Computed values

amorphous InGaZnO_x (In/Ga/Zn molar ratio 1/3/6), Zn atom (neighbours O at 1.85, 1.90 and 2.00 Å; H at 1.81 Å; nearest metal Zn at 2.83 Å; 1.81 Å from the defect) at interstitial H (charge 0; as H on metal; nearest metals Zn at 1.8 Å, Zn at 1.8 Å, Zn at 2.1 Å, Zn at 2.4 Å and Ga at 3.0 Å) by HSE06 on r²SCAN geometries (remark: a learned potential made the glass; the structure isn't a minimum in HSE06; the isotropic part lacks core polarization; this form is never the stable one in HSE06) → zinc-67 isotropic hyperfine constant -34.3 MHz, smallest-magnitude principal value of the ⁶⁷Zn hyperfine tensor -21.5 MHz, intermediate-magnitude ⁶⁷Zn A-tensor principal component -35.4 MHz, zinc-67 principal hyperfine parameter A of largest magnitude -46.2 MHz
amorphous Ga-Zn oxide (Ga:Zn = 1:5), Zn atom (neighbours O at 1.89, 1.98, 1.99 and 2.14 Å; H at 1.71 Å; nearest metal Zn at 2.77 Å; 1.71 Å from the defect) at interstitial H (charge 0; as H on metal; nearest metals Zn at 1.7 Å, Zn at 1.7 Å, Zn at 2.4 Å, Ga at 3.0 Å and Ga at 3.3 Å) by DFT (r2SCAN) (remark: a learned potential made the glass; the isotropic part lacks core polarization; this form is never the stable one in HSE06) → zinc-67 isotropic hyperfine constant -48.3 MHz, smallest-magnitude principal value of the ⁶⁷Zn hyperfine tensor -26.4 MHz, intermediate-magnitude ⁶⁷Zn A-tensor principal component -55.9 MHz, zinc-67 principal hyperfine parameter A of largest magnitude -62.7 MHz
amorphous GaZnO_x (Ga/Zn = 1/1), Zn atom (neighbours O at 1.88, 1.99 and 2.38 Å; nearest metal Ga at 3.11 Å; 1.89 Å from the defect) with the most spin in its sphere at an O vacancy (charge +1; the missing O was bonded to 1 Ga and 3 Zn; nearest metals Zn at 1.9 Å, Zn at 2.0 Å, Zn at 2.1 Å, Ga at 2.1 Å and Ga at 3.2 Å) by HSE06 on r²SCAN geometries (remark: not checked against measurements; a learned potential made the glass; the isotropic part lacks core polarization; this form is never the stable one in HSE06) → zinc-67 isotropic hyperfine constant 372 MHz, smallest-magnitude principal value of the ⁶⁷Zn hyperfine tensor 362 MHz, intermediate-magnitude ⁶⁷Zn A-tensor principal component 364 MHz, zinc-67 principal hyperfine parameter A of largest magnitude 389 MHz
amorphous In-Ga-Zn oxide (In:Ga:Zn = 2:3:1), Zn atom (neighbours O at 1.94, 1.97, 1.97 and 2.03 Å; nearest metal Zn at 2.74 Å; 4.12 Å from the defect) at an O vacancy (charge +1; the missing O was bonded to 1 In and 2 Ga; nearest metals Ga at 1.8 Å, In at 2.3 Å, Ga at 2.6 Å, Ga at 3.4 Å and Ga at 3.8 Å) by HSE06 on r²SCAN geometries (remark: not checked against measurements; a learned potential made the glass; the isotropic part lacks core polarization; this form is never the stable one in HSE06) → zinc-67 isotropic hyperfine constant 27.2 MHz, smallest-magnitude principal value of the ⁶⁷Zn hyperfine tensor 26.3 MHz, intermediate-magnitude ⁶⁷Zn A-tensor principal component 26.4 MHz, zinc-67 principal hyperfine parameter A of largest magnitude 28.9 MHz